Calculated properties

Calculations on CoNiSi (F-43m) (on the lattice of PtNiSi) with GGA-PBE yield a net magnetic moment μ of 0.66 μ_B/atom.
With GGA-PBE, we obtain for Co₇HfV (Cmme) a net magnetic moment μ of 0.79 μ_B/atom.
With GGA-PBE, we obtain for HgMgNaNd (F4̄3m) (-2% uniaxial deformation along [001]) (remark: not the ground state) a net magnetic moment μ of 0.98 μ_B/atom.
With GGA-PBE, we obtain for FeNO₂Sr (P4/mmm) a net magnetic moment μ of 0.42 μ_B/atom.